Computed values

| Crystal | Space group | Theory | Volume per atom [A^3/atom] |
|---|---|---|---|
| monoclinic InAl2As2Sb | Cm | DFT (r2SCAN) | 27 |
| MgRhZnGa | F-43m | HSE12s | 15 |
| trigonal SrMgAg2Ga2 | P-3m1 | optB88-vdW | 22 |
| tetragonal Ba2AuO4 | I4/mmm | DFT (r2SCAN) | 16 |